formula, space group, system, method, remark, isotropic component of the boron-11 hyperfine interaction [MHz], A_dip(¹¹B) (A∥ = A_iso + 2A_dip) [MHz]
h-BN, P63/mmc, "C on N's site next to C on N's site, at the measured lattice, charge +1, spin 1/2, about C2v symmetry, nucleus: B with 3 N at 1.44 Å, 3.9 Å from the atom with the most spin", HSE06, in a test radical the isotropic part was over 25% off the all-electron value, -4.14, 0.79